| Formula | Symmetry | Case | Method | Remark | Result |
|---|---|---|---|---|---|
| ordered CdS0.25Se0.5Te0.25 | Amm2 | sulfur-site oxygen (O_{S}), site fraction 1/4 | DD-r²SCANH | - | calculated largest eigenvalue gap in the neighborhood of the Fermi level 0.892 eV; calculated ε(lowest unoccupied) − ε(highest occupied) 0.892 eV |
| Tl5Te3 | I4/mcm | - | LAK | - | near-Fermi-level density of states (DOS, window half-width ≈ 0.4 eV) 0.385 states/eV per atom |
| La2PdNiSb2 | P-6m2 | - | HSE06 | doubtful: it includes the strain energy of another functional's geometry | ΔH_f -1.22 eV atom⁻¹ |
| InCo2Ta | Fm-3m | - | PET-OMat-S (machine-learned potential) | - | Voigt–Reuss–Hill shear modulus 84.83 GPa; Hill Young's modulus E_H 220.1 GPa; elastic stiffness coefficient c11 264.9 GPa; elastic stiffness coefficient c12 139.1 GPa; elastic stiffness coefficient c44 103.7 GPa; isotropic Poisson ratio (VRH) 0.297 |